Calculated properties

NbHoSr$_2$O$_6$ (No. 87)
functional: G0W0 from r2SCAN
remark: 4f levels left out
computed minimum direct gap minus fundamental gap from G0W0, excluding exciton binding: 0.00 eV